DFT results

## Si–O cleavage reaction of Si(OH)₃-OH with H₂F₃⁻ (solvent: water), 3 extra explicit H2O, [etchant] = 1 M, associative pathway
ωB97M-V/SMD//B3LYP-D4 results
remark: this method missed its lab check; the change with temperature is unreliable
Gibbs free energy barrier at 80 °C (largest rise from the reactants or any preceding minimum): 54.8 kJ mol⁻¹
base-10 logarithm of the per-bond Eyring rate in s⁻¹ at 80 °C and an etchant concentration of 1 mol L⁻¹: 4.8

## aqueous cleavage of the Si-H bond of Si(NH2)3-H (a cluster model of hydrogen-rich nitride or polysilazane) by OH⁻, 3 extra explicit H2O, [etchant] = 1 M, associative pathway
ωB97M-V/SMD//B3LYP-D4 results
remark: this method missed its lab check; the change with temperature is unreliable
Gibbs free energy barrier at 80 °C (largest rise from the reactants or any preceding minimum): 75.1 kJ mol⁻¹
base-10 logarithm of the per-bond Eyring rate in s⁻¹ at 80 °C and an etchant concentration of 1 mol L⁻¹: 1.8

## aqueous cleavage of the Si-O bond of Si(CH3)3-OSiH3 (a cluster model of a low-k organosilicate) by water (helped by acetic acid), 3 additional explicit water molecules, 1 M etchant, direct pathway without adduct formation
ωB97M-V/SMD//B3LYP-D4 results
remark: this method missed its lab check; the change with temperature is unreliable
Gibbs free energy barrier at 80 °C (largest rise from the reactants or any preceding minimum): 110.7 kJ mol⁻¹
base-10 logarithm of the per-bond Eyring rate in s⁻¹ at 80 °C and an etchant concentration of 1 mol L⁻¹: -3.5

## reaction in water of the H₂F₃⁻ anion with the silicon nitride model compound Si(NHSiH₃)₂F-NHSiH₃ to break the Si–N bond, 3 extra explicit H2O, [etchant] = 1 M, associative pathway
ωB97M-V/SMD//B3LYP-D4 results
remark: this method missed its lab check; the change with temperature is unreliable; ωB97M-V's Si-N barriers are far below those from measured etch rates
Gibbs free energy barrier at 80 °C (largest rise from the reactants or any preceding minimum): 55.0 kJ mol⁻¹
base-10 logarithm of the per-bond Eyring rate in s⁻¹ at 80 °C and an etchant concentration of 1 mol L⁻¹: 4.7

## the aqueous cleavage of the Si-O bond of Si(OH)3-OSn(OH)3 (a cluster model of a silicate of Sn) by acid hydrolysis with H3O⁺, 3 further explicit waters, etchant at 1 mol/L, associative path
ωB97M-V/SMD//B3LYP-D4 results
remark: this method missed its lab check; the change with temperature is unreliable; the metal has fewer neighbors than in many solids, so may react far more easily than its film; the metal may hold too few waters; forms with a further bridge, which can be much lower, were left out
Gibbs free energy barrier at 80 °C (largest rise from the reactants or any preceding minimum): 65.8 kJ mol⁻¹
base-10 logarithm of the per-bond Eyring rate in s⁻¹ at 80 °C and an etchant concentration of 1 mol L⁻¹: 3.1
Gibbs free energy barrier at 160 °C (largest rise from the reactants or any preceding minimum): 69.0 kJ mol⁻¹
base-10 logarithm of the per-bond Eyring rate in s⁻¹ at 160 °C and an etchant concentration of 1 mol L⁻¹: 4.6

## combined attack of HF and H₃O⁺ on a Si(OSiH₃)(OH)F-OSiH₃ cluster representing SiO₂ with Si–O bond rupture in aqueous medium, associative route in 1 M pre-associated etchant with 3 extra explicit solvent waters
ωB97M-V/SMD//B3LYP-D4 results
remark: this method missed its lab check; the change with temperature is unreliable
Gibbs free energy barrier at 80 °C (largest rise from the reactants or any preceding minimum): 64.2 kJ mol⁻¹
log10(k_Eyring/s⁻¹) per bond at 80 °C with 1 mol/L pre-associated etchant: 3.4

## the aqueous oxidation of the Ge-H bond of GeH(SiH3)F-H (a cluster model of SiGe) by H2O2, 3 further explicit waters, etchant at 1 mol/L, multistep oxidation
ωB97M-V/SMD//B3LYP-D4 results
remark: this method missed its lab check; the change with temperature is unreliable; probably too high, as this functional overestimates saddles with a long O-O bond; ωB97M-V's barriers for Ge and SiGe are far above those from measured etch rates
Gibbs free energy barrier at 80 °C (largest rise from the reactants or any preceding minimum): 150.2 kJ mol⁻¹
base-10 logarithm of the per-bond Eyring rate in s⁻¹ at 80 °C and an etchant concentration of 1 mol L⁻¹: -9.3

## H₃PO₄-assisted hydrolysis of the Si–N bond in the silicon nitride cluster model Si(NHSiH₃)(NH₂)₂-NHSiH₃ in aqueous solution, 3 extra explicit H2O, [etchant] = 1 M, associative pathway
ωB97M-V/SMD//B3LYP-D4 results
remark: this method missed its lab check; the change with temperature is unreliable; probably overstates the barrier, as another protonated group would leave first; ωB97M-V's Si-N barriers are far below those from measured etch rates
Gibbs free energy barrier at 80 °C (largest rise from the reactants or any preceding minimum): 36.4 kJ mol⁻¹
base-10 logarithm of the per-bond Eyring rate in s⁻¹ at 80 °C and an etchant concentration of 1 mol L⁻¹: 7.5
Gibbs free energy barrier at 160 °C (largest rise from the reactants or any preceding minimum): 45.3 kJ mol⁻¹
base-10 logarithm of the per-bond Eyring rate in s⁻¹ at 160 °C and an etchant concentration of 1 mol L⁻¹: 7.5

## HO₂⁻-mediated Ge–H bond oxidation of the SiGe model cluster Ge(SiH₃)F₂–H in aqueous solution, 1 M etchant, +3 explicit H2O, multi-step oxidation
ωB97M-V/SMD//B3LYP-D4 results
remark: this method missed its lab check; the change with temperature is unreliable; probably too high, as this functional overestimates saddles with a long O-O bond; ωB97M-V's barriers for Ge and SiGe are far above those from measured etch rates
free energy of activation ΔG_act (80 °C, max. rise from reactants or any prior minimum, even off-path): 125.3 kJ mol⁻¹
base-10 logarithm of the per-bond Eyring rate in s⁻¹ at 80 °C and an etchant concentration of 1 mol L⁻¹: -5.7

## the aqueous cleavage of the Sn-O bond of Sn(OH)3-OSn(OH)2CH3 (a cluster model of a tin-oxo resist) by OH⁻, 3 further explicit waters, etchant at 1 mol/L, hydrolysis
ωB97M-V/SMD//B3LYP-D4 results
remark: this method missed its lab check; the change with temperature is unreliable; the metal has fewer neighbors than in many solids, so may react far more easily than its film; the metal may hold too few waters; ωB97M-V's barriers on metals are below measured ones; forms with a further bridge, which can be much lower, were left out
Gibbs free energy barrier at 80 °C (largest rise from the reactants or any preceding minimum): 28.6 kJ mol⁻¹
base-10 logarithm of the per-bond Eyring rate in s⁻¹ at 80 °C and an etchant concentration of 1 mol L⁻¹: 8.6

## aq. HO₂⁻ oxidation of GeH(GeH₃)(SiH₃)-SiH₃ (Ge-Si bond, cluster model for SiGe), 1 M etchant, +3 explicit H2O, multi-step oxidation
ωB97M-V/SMD//B3LYP-D4 results
remark: this method missed its lab check; the change with temperature is unreliable; ωB97M-V's barriers for Ge and SiGe are far above those from measured etch rates
Gibbs free energy barrier at 80 °C (largest rise from the reactants or any preceding minimum): 52.3 kJ mol⁻¹
base-10 logarithm of the per-bond Eyring rate in s⁻¹ at 80 °C and an etchant concentration of 1 mol L⁻¹: 5.1

## Si–N bond cleavage by F⁻ in the silicon nitride cluster model SiF₃-NHSiH₃ in aqueous solution, 1 further explicit water, etchant at 1 mol/L, associative path
ωB97M-V/SMD//B3LYP-D4 results
remark: this method missed its lab check; the change with temperature is unreliable; another path, with a much lower barrier, may be taken instead; with so few waters the separated reactants lie too high, so the etchant seems too reactive; ωB97M-V's Si-N barriers are far below those from measured etch rates
Gibbs free energy barrier at 80 °C (largest rise from the reactants or any preceding minimum): 72.6 kJ mol⁻¹
base-10 logarithm of the per-bond Eyring rate in s⁻¹ at 80 °C and an etchant concentration of 1 mol L⁻¹: 2.1

## aqueous cleavage of the Si-O bond of Si(CH3)3-OSi(OH)3 (a cluster model of a silylated oxide or low-k film) by HO2⁻ (keeping its O-O bond), 3 extra explicit H2O, [etchant] = 1 M, associative pathway
ωB97M-V/SMD//B3LYP-D4 results
remark: this method missed its lab check; the change with temperature is unreliable
Gibbs free energy barrier at 80 °C (largest rise from the reactants or any preceding minimum): 74.5 kJ mol⁻¹
base-10 logarithm of the per-bond Eyring rate in s⁻¹ at 80 °C and an etchant concentration of 1 mol L⁻¹: 1.9

## reaction in water of the OH⁻ anion with the silicon nitride model compound Si(NH₂)F₂-N(SiH₃)₂ to break the Si–N bond, 3 extra explicit H2O, [etchant] = 1 M, associative pathway
ωB97M-V/SMD//B3LYP-D4 results
remark: this method missed its lab check; the change with temperature is unreliable; ωB97M-V's Si-N barriers are far below those from measured etch rates
Gibbs free energy barrier at 80 °C (largest rise from the reactants or any preceding minimum): 62.6 kJ mol⁻¹
base-10 logarithm of the per-bond Eyring rate in s⁻¹ at 80 °C and an etchant concentration of 1 mol L⁻¹: 3.6

## aqueous cleavage of the Si-O bond of Si(OSiH3)2(CH3)-OSiH3 (a cluster model of a low-k organosilicate) by acetic acid, 3 additional explicit water molecules, 1 M etchant, direct pathway without adduct formation
ωB97M-V/SMD//B3LYP-D4 results
remark: this method missed its lab check; the change with temperature is unreliable
Gibbs free energy barrier at 80 °C (largest rise from the reactants or any preceding minimum): 106.9 kJ mol⁻¹
base-10 logarithm of the per-bond Eyring rate in s⁻¹ at 80 °C and an etchant concentration of 1 mol L⁻¹: -3.0

## reaction Si(SiH₃)(OH)₂-SiH₃ + H₂F₃⁻ (Si-Si cleavage, aqueous, Si cluster model), 3 extra explicit H2O, [etchant] = 1 M, associative pathway
ωB97M-V/SMD//B3LYP-D4 results
remark: this method missed its lab check; the change with temperature is unreliable
Gibbs free energy barrier at 80 °C (largest rise from the reactants or any preceding minimum): 59.1 kJ mol⁻¹
base-10 logarithm of the per-bond Eyring rate in s⁻¹ at 80 °C and an etchant concentration of 1 mol L⁻¹: 4.1

## aqueous-phase OH⁻ attack cleaving the Si–O linkage of a Si(OH)₃-OAs(OH)₂ cluster representing arsenic-doped oxide, 3 extra explicit H2O, [etchant] = 1 M, associative pathway
ωB97M-V/SMD//B3LYP-D4 results
remark: this method missed its lab check; the change with temperature is unreliable
Gibbs free energy barrier at 80 °C (largest rise from the reactants or any preceding minimum): 41.9 kJ mol⁻¹
base-10 logarithm of the per-bond Eyring rate in s⁻¹ at 80 °C and an etchant concentration of 1 mol L⁻¹: 6.7

## aqueous oxidation of the Si-Si bond of Si(SiH3)(SnH3)(OH)-SiH3 (a cluster model of SiGeSn) by HO2⁻, 1 M etchant, +3 explicit H2O, multi-step oxidation
ωB97M-V/SMD//B3LYP-D4 results
remark: this method missed its lab check; the change with temperature is unreliable; a lower path may exist
Gibbs free energy barrier at 80 °C (largest rise from the reactants or any preceding minimum): 51.9 kJ mol⁻¹
base-10 logarithm of the per-bond Eyring rate in s⁻¹ at 80 °C and an etchant concentration of 1 mol L⁻¹: 5.2

## the aqueous oxidation of the Si-H bond of Si(OSiH3)3-H (a cluster model of silicon's native oxide) by H2O2 with HCl, 3 further explicit waters, etchant at 1 mol/L, its parts already together, multistep oxidation
ωB97M-V/SMD//B3LYP-D4 results
remark: this method missed its lab check; the change with temperature is unreliable
Gibbs free energy barrier at 80 °C (largest rise from the reactants or any preceding minimum): 138.4 kJ mol⁻¹
log10(k_Eyring/s⁻¹) per bond at 80 °C with 1 mol/L pre-associated etchant: -7.6

## Si–H bond cleavage in SiHF₂-H by OH⁻ in aqueous solution, 3 extra explicit H2O, [etchant] = 1 M, associative pathway
ωB97M-V/SMD//B3LYP-D4 results
remark: this method missed its lab check; the change with temperature is unreliable; another path, with a much lower barrier, may be taken instead
Gibbs free energy barrier at 80 °C (largest rise from the reactants or any preceding minimum): 80.0 kJ mol⁻¹
base-10 logarithm of the per-bond Eyring rate in s⁻¹ at 80 °C and an etchant concentration of 1 mol L⁻¹: 1.0

## the aqueous cleavage of the Si-Si bond of SiH2(OH)-Si(SiH3)3 (a cluster model of silicon) by water, 3 further explicit waters, in pure water, direct path with no adduct
ωB97M-V/SMD//B3LYP-D4 results
remark: this method missed its lab check; the change with temperature is unreliable
Gibbs free energy barrier at 80 °C (largest rise from the reactants or any preceding minimum): 78.7 kJ mol⁻¹
log10 of the reaction rate per bond in 1/s from the Eyring equation for pure water at 80 °C: 1.2
Gibbs free energy barrier at 160 °C (largest rise from the reactants or any preceding minimum): 89.6 kJ mol⁻¹
log10 of the reaction rate per bond in 1/s from the Eyring equation for pure water at 160 °C: 2.2

## aqueous hydrolysis of the silicon–nitrogen bond by H2O in silicon nitride modeled as the Si(NH₂)₂F-NHSiH₃ cluster, extra explicit H2O: 2, medium: pure water, mechanism: associative
ωB97M-V/SMD//B3LYP-D4 results
remark: this method missed its lab check; the change with temperature is unreliable; ωB97M-V's Si-N barriers are far below those from measured etch rates
Gibbs free energy barrier at 80 °C (largest rise from the reactants or any preceding minimum): 79.1 kJ mol⁻¹
log10 of the reaction rate per bond in 1/s from the Eyring equation for pure water at 80 °C: 1.2
Gibbs free energy barrier at 160 °C (largest rise from the reactants or any preceding minimum): 96.0 kJ mol⁻¹
log10 of the reaction rate per bond in 1/s from the Eyring equation for pure water at 160 °C: 1.4

## Ge–O bond cleavage in Ge(OH)₃-OGe(OH)₃ (a cluster model of GeO₂) by aqueous NH₂OH attacking through its O atom, 3 extra explicit H2O, [etchant] = 1 M, associative pathway
ωB97M-V/SMD//B3LYP-D4 results
remark: this method missed its lab check; the change with temperature is unreliable
Gibbs free energy barrier at 80 °C (largest rise from the reactants or any preceding minimum): 65.9 kJ mol⁻¹
base-10 logarithm of the per-bond Eyring rate in s⁻¹ at 80 °C and an etchant concentration of 1 mol L⁻¹: 3.1

## aqueous cleavage of the Si-O bond of Si(OPO(OH)2)(OSiH3)2-OSiH3 (a cluster model of SiO2) by water, extra explicit H2O: 3, medium: pure water, mechanism: associative
ωB97M-V/SMD//B3LYP-D4 results
remark: this method missed its lab check; the change with temperature is unreliable
Gibbs free energy barrier at 80 °C (largest rise from the reactants or any preceding minimum): 62.6 kJ mol⁻¹
log10 of the reaction rate per bond in 1/s from the Eyring equation for pure water at 80 °C: 3.6
Gibbs free energy barrier at 160 °C (largest rise from the reactants or any preceding minimum): 69.4 kJ mol⁻¹
log10 of the reaction rate per bond in 1/s from the Eyring equation for pure water at 160 °C: 4.6

## aqueous reaction Al(OH)₂(H₂O)-OSi(OH)₃ + HF (Al–O cleavage, Al silicate cluster model), microsolvated by 3 extra waters, 1 mol/L etchant, metal binds the entering ligand first
ωB97M-V/SMD//B3LYP-D4 results
remark: this method missed its lab check; the change with temperature is unreliable; the metal has fewer neighbors than in many solids, so may react far more easily than its film; the metal may hold too few waters; ωB97M-V's barriers on metals are below measured ones; forms with a further bridge, which can be much lower, were left out
Gibbs free energy barrier at 80 °C (largest rise from the reactants or any preceding minimum): 42.6 kJ mol⁻¹
base-10 logarithm of the per-bond Eyring rate in s⁻¹ at 80 °C and an etchant concentration of 1 mol L⁻¹: 6.6

## aqueous cleavage of the Si-N bond of Si(OH)3-NHSiH3 (a cluster model of silicon nitride) by NH2OH (by its O), 3 extra explicit H2O, [etchant] = 1 M, associative pathway
ωB97M-V/SMD//B3LYP-D4 results
remark: this method missed its lab check; the change with temperature is unreliable; ωB97M-V's Si-N barriers are far below those from measured etch rates
Gibbs free energy barrier at 80 °C (largest rise from the reactants or any preceding minimum): 92.5 kJ mol⁻¹
base-10 logarithm of the per-bond Eyring rate in s⁻¹ at 80 °C and an etchant concentration of 1 mol L⁻¹: -0.8

## aqueous cleavage of the Si-As bond of SiH2(OH)-AsH2 (a cluster model of arsenic-doped silicon) by water, 3 additional explicit water molecules, pure water, direct pathway without an adduct
ωB97M-V/SMD//B3LYP-D4 results
remark: this method missed its lab check; the change with temperature is unreliable
Gibbs free energy barrier at 80 °C (largest rise from the reactants or any preceding minimum): 84.8 kJ mol⁻¹
log10 of the reaction rate per bond in 1/s from the Eyring equation for pure water at 80 °C: 0.3
Gibbs free energy barrier at 160 °C (largest rise from the reactants or any preceding minimum): 96.3 kJ mol⁻¹
log10 of the reaction rate per bond in 1/s from the Eyring equation for pure water at 160 °C: 1.3

## HF attack on a Si(SiH₃)₂(OH)-GeH₃ cluster representing SiGe with Si–Ge bond rupture in aqueous medium, 3 extra explicit H2O, [etchant] = 1 M, associative pathway
ωB97M-V/SMD//B3LYP-D4 results
remark: this method missed its lab check; the change with temperature is unreliable; ωB97M-V's barriers for Ge and SiGe are far above those from measured etch rates
Gibbs free energy barrier at 80 °C (largest rise from the reactants or any preceding minimum): 83.1 kJ mol⁻¹
base-10 logarithm of the per-bond Eyring rate in s⁻¹ at 80 °C and an etchant concentration of 1 mol L⁻¹: 0.6

## aqueous cleavage of the Si-N bond of Si(NH2)3-N(SiH3)2 (a cluster model of silicon nitride) by acetic acid, 3 extra explicit H2O, [etchant] = 1 M, associative pathway
ωB97M-V/SMD//B3LYP-D4 results
remark: this method missed its lab check; the change with temperature is unreliable; probably overstates the barrier, as another protonated group would leave first; ωB97M-V's Si-N barriers are far below those from measured etch rates
Gibbs free energy barrier at 80 °C (largest rise from the reactants or any preceding minimum): 104.6 kJ mol⁻¹
base-10 logarithm of the per-bond Eyring rate in s⁻¹ at 80 °C and an etchant concentration of 1 mol L⁻¹: -2.6

## the aqueous cleavage of the Si-O bond of SiH-O at a corner of the cage Si4O6, whose other corners bear H (a cluster model of hydrogen silsesquioxane) by F⁻, 3 further explicit waters, etchant at 1 mol/L, associative path
ωB97M-V/SMD//B3LYP-D4 results
remark: this method missed its lab check; the change with temperature is unreliable; rough, as its top isn't a saddle
Gibbs free energy barrier at 80 °C (largest rise from the reactants or any preceding minimum): 54.4 kJ mol⁻¹
base-10 logarithm of the per-bond Eyring rate in s⁻¹ at 80 °C and an etchant concentration of 1 mol L⁻¹: 4.8

## Si–Cl bond cleavage by F⁻ in Si(SiH₃)₃–Cl (a cluster model of halogen-etched silicon) in aqueous solution, 4 extra explicit H2O, [etchant] = 1 M, associative pathway
ωB97M-V/SMD//B3LYP-D4 results
remark: this method missed its lab check; the change with temperature is unreliable; rough, as its top isn't a saddle
Gibbs free energy barrier at 80 °C (largest rise from the reactants or any preceding minimum): 44.5 kJ mol⁻¹
base-10 logarithm of the per-bond Eyring rate in s⁻¹ at 80 °C and an etchant concentration of 1 mol L⁻¹: 6.3

## Hf–O bond scission in aqueous Hf(OH)₃-OHf(OH)₃, a molecular model of HfO₂, by H2O with the aid of NH₃, explicit solvation by 3 extra waters, 1 molar etchant, hydrolytic mechanism
ωB97M-V/SMD//B3LYP-D4 results
remark: this method missed its lab check; the change with temperature is unreliable; the metal has fewer neighbors than in many solids, so may react far more easily than its film; the metal may hold too few waters; ωB97M-V's barriers on metals are below measured ones; forms with a further bridge, which can be much lower, were left out
Gibbs free energy barrier at 80 °C (largest rise from the reactants or any preceding minimum): 59.3 kJ mol⁻¹
base-10 logarithm of the per-bond Eyring rate in s⁻¹ at 80 °C and an etchant concentration of 1 mol L⁻¹: 4.1